DFT results

A Ga atom (neighbours O at 1.82, 1.90 and 1.93 Å; H at 2.03 Å; nearest metal Ga at 2.87 Å; 1.67 Å from the defect) at an O vacancy holding one H (charge 0; as H on metal; the missing O was bonded to 3 Ga; nearest metals Ga at 1.3 Å, Ga at 1.7 Å, Ga at 2.8 Å, Ga at 3.3 Å and Ga at 3.5 Å) in amorphous Ga-Zn oxide (Ga:Zn = 5:1) was studied in LAK on r2SCAN geometries (remark: a learned potential made the glass; this form is never the stable one in HSE06), where its local s spin magnetization inside the PAW sphere equals 0.031 electrons, its p-orbital spin population in the atom's PAW sphere equals 0.040 electrons and its spin-up minus spin-down d occupation in the atom's PAW sphere equals 0.011 electrons.